Simulation summary

With r²SCAN, we obtain for Ca2Pt6Si (#12) a shortest Pt–Si bond length of 2.41 Å and a shortest Ca–Pt bond length of 2.92 Å.
With r2SCAN+U, we obtain for BaSrNi2O6 (#187) a shortest Ni–O bond length of 1.86 Å, a shortest Ba–O bond length of 2.77 Å and a shortest Sr–O bond length of 2.77 Å.
Calculations on Hf2Au8Al (#71) with r²SCAN yield a shortest Au–Al bond length of 2.53 Å, a nearest-neighbour spacing d(Au–Au) of 2.83 Å and a shortest Hf–Au bond length of 2.83 Å.
Calculations on Zr4PdC2 (#63) with r²SCAN yield a shortest Zr–C bond length of 2.30 Å and a shortest Zr–Pd bond length of 2.65 Å.
Calculations on ScIrB4 (#55) with r²SCAN yield a nearest-neighbour spacing d(B–B) of 1.69 Å, a shortest Ir–B bond length of 2.19 Å and a shortest Sc–B bond length of 2.54 Å.
With r²SCAN, we obtain for Sc4CoNi2 (R-3m) a shortest Sc–Ni bond length of 2.65 Å and a shortest Sc–Co bond length of 2.70 Å.
Calculations on C9H4S4 (C2/c) with r2SCAN+rVV10 yield a shortest C–H bond length of 1.08 Å, a nearest-neighbour spacing d(C–C) of 1.37 Å and a shortest C–S bond length of 1.65 Å.
With r2SCAN+rVV10, we obtain for KBiZnTe3 (#11) a shortest Zn–Te bond length of 2.63 Å, a shortest Bi–Te bond length of 2.98 Å and a shortest K–Te bond length of 3.54 Å.